DFT results

Within ωB97X-D3(BJ), gaseous Se(NH2)(NHtBu)⁻ (doublet, anion of: amido(tert-butylamido)selenium) (remark: the ion is at best metastable) is found to have a minimum center–ligand bond length r(Se–N) of 2.073 angstrom, a longest Se–N distance from the central atom to a ligand of 2.094 angstrom and a N–Se–N valence angle of 151 °.
gaseous Se(NEtMe)2⁻ (doublet, in loosely held pieces, anion of: bis(ethylmethylamido)selenium) was studied in ωB97X-D3(BJ), where its d_min(Se–N) equals 1.911 angstrom.